[r2SCAN+rVV10] tetragonal calcium palladium phosphide (CaPd2P2) (space group I4/mmm, tetragonal), (112)-oriented surface: work function = 4.07 eV
[r²SCAN] SrAl4 (space group I4/mmm): volume = 22.2 Å³ per atom
[r²SCAN] Ca3Al2O6 (space group R3c): shear modulus = 52 GPa, Young's modulus = 133 GPa [measured: Ca3Al2O6 (Pa-3): Young's modulus 145 GPa]
[HSE06] Cu2BeGeSe4 (space group I-42m): net moment = 0.00 μB per atom